Computed values

We ran DFT-PBE on Ni-site Fe in NiPdPt2Si4 [Pm] (1 in 4) and found that its substitutional energy is -0.1 eV.

We ran DFT-PBE on In-site Ge in half-Heusler SnInLi [F-43m] (1 in 8) and found that its substitutional energy is 0.7 eV.